[MS0] Li4TaNbV2S8 (space group Imm2) (remark: doubtful: it includes the strain energy of another functional's geometry): energy of mixing ΔE_mix (reference states: Li2NbVS4 and Li2TaVS4, both in space group P-6m2) = -0.886 meV atom⁻¹